{"compound": "monoclinic SnHgAg2Se2S2", "space_group": "#5", "method": "HSE06", "calculated minimum vertical gap between the valence and conduction bands [eV]": 0.68}
{"compound": "Ba3Mn2RuO9", "space_group": "C2/m", "method": "r2SCAN+U", "calculated minimum vertical gap between the valence and conduction bands [eV]": 0.61}
{"compound": "SbTeCl", "space_group": "P3m1", "method": "HSE06", "calculated minimum vertical gap between the valence and conduction bands [eV]": 1.66, "calculated SOC-corrected band gap [eV]": 1.34}
{"compound": "monoclinic ZnAg2SiO4", "space_group": "#7", "method": "r2SCANh", "calculated minimum vertical gap between the valence and conduction bands [eV]": 2.01, "calculated SOC-corrected band gap [eV]": 1.86, "density [g cm⁻³]": 5.99, "decomposition energy ΔE_d (compound minus competing phases) [meV per atom]": 5}